Simulation summary

compound & symmetry & case & method & remark & result \\
\hline
(111)-oriented Si-I surface & - & hydrogen-terminated film, 6.3 Å thick & revTPSS & - & E_vac − E_VBM 5.02 eV \\
ordered Zr0.75Ti0.25N & P4/mmm & P replacing N (next to 1 Ti and 5 Zr), substituted fraction x = 1/16 & LDA & - & electronic DOS in a window of about ±0.4 eV centered on the Fermi energy 0.395 states/eV per atom \\
Sn2TiSiO8 & P3m1 & - & PBE & doubtful: it includes the strain energy of another functional's geometry & ΔE_mix vs. P3m1 TiSi3O8 and P3m1 TiSn3O8 10.45 meV/atom \\
CoRuMo2 & P4/mmm & neutral Ru-on-Co antisite, supercell size: 32 atoms & PBEsol & - & electronic DOS in a window of about ±0.4 eV centered on the Fermi energy 0.920 states/eV per atom \\
MnK6O4 & P63mc & Fe replacing Mn, substituted fraction x = 1/4 & HSEsol & - & calculated max. energy gap near EF 0.748 eV; calculated E_gap (HOMO-LUMO) 0.253 eV; net spin magnetisation per cell 19 μB; maximum local spin moment 3.884 μB \\
ordered Na0.5K0.5Cl & Cmcm & - & PBEsol & - & calculated energy gap 3.43 eV \\
ordered Ta0.5Nb0.5W & P2/m & Zr replacing Ta, 12.5% Zr doping & LAK & - & electronic DOS in a window of about ±0.4 eV centered on the Fermi energy 0.694 states/eV per atom \\
Cd4Se3S & Pm-3m & - & PBE & - & modulus of rigidity (Hill average) 29.27 GPa; Young's modulus E in the Hill approximation 76.15 GPa; ΔE_mix vs. Fm-3m CdS and Fm-3m CdSe 11.18 meV/atom; Voigt-Reuss-Hill Poisson ratio ν_VRH 0.301; polycrystalline P-wave velocity 3.979 km/s; isotropic aggregate VS 2.123 km/s \\
(001)-oriented rock-salt YSb surface & - & 9.2-Å-thick slab & r2SCAN+rVV10 & - & electronic DOS in a window of about ±0.2 eV centered on the Fermi energy 0.084 states/eV per atom \\
Pb2STe & R-3m & - & r2SCAN & - & calculated max. energy gap near EF 0.890 eV; calculated E_gap (HOMO-LUMO) 0.890 eV \\
TiSSe & P3m1 & 2D slab, thickness of 2 layers & PBE+D3(BJ) & - & ⟨dNN⟩ 2.452 Å; thickness between the outermost atoms 8.784 Å; average spacing between adjacent layers 5.787 Å \\
Sc3AlN4 & P-43m & - & PET-OMat-S (machine-learned potential) & - & V/N 13.6 Å³/atom \\
(010)-oriented ordered Zr0.5Ti0.5Si surface & Pmc21 & 15.4-Å-thick slab & r2SCAN & - & electronic DOS in a window of about ±0.2 eV centered on the Fermi energy 0.578 states/eV per atom \\
WSeTe & - & 2D slab & vdW-DF-cx & doubtful & EA 3.98 eV \\
ordered Sc0.5Al0.5N & R-3m & neutral Sc vacancy, 28-atom supercell, elemental reference states & PBEsol & - & E_f 8.76 eV \\
TlGeF3 & P21/m & - & rev-vdW-DF2 & - & orientationally averaged effective hole mass (harmonic average) 1.280 m_0 \\
Ga2InAs3 & P3m1 & Zn replacing Ga (site 2 of 2), substituted fraction x = 1/8 & PBE & - & cell length a 4.151 Å; unit-cell edge length c 10.26 Å; average of the 4 shortest interatomic distances from the doping site 2.486 Å; relative variation of the volume per atom -0.788 % \\
(010)-oriented ordered Hf0.5Ti0.5S2 surface & Pc & 18.6-Å-thick slab & revPBE & - & calculated energy gap 0.70 eV \\
(110)-oriented Se surface & Pbam & 14.5-Å-thick slab & PBEsol & doubtful & electronic DOS in a window of about ±0.2 eV centered on the Fermi energy 0.445 states/eV per atom \\
(001)-oriented Cr2WSi6 surface & C222 & 6.4-Å-thick slab & PBEsol & doubtful & electron work function 4.45 eV \\
SnSSe & P3m1 & 2D slab, thickness of 3 layers & rev-vdW-DF2 & doubtful & EA 5.27 eV \\
W3MoSe4Te4 & Pm & Ta substituting for W (next to 4 Se, 2 Te and 2 W), 1 in 6 & r2SCAN+rVV10 & - & cell length a 6.137 Å; lattice constant b 3.406 Å; unit-cell edge length c 14.06 Å; average of the 8 shortest interatomic distances from the doping site 2.715 Å; relative variation of the volume per atom -0.694 % \\
AlGaScHf & Imma & - & PBEsol & - & calculated energy gap 0.00 eV \\
Mo4Nb3 & C2/m & - & PBEsol & - & electronic DOS in a window of about ±0.2 eV centered on the Fermi energy 0.555 states/eV per atom \\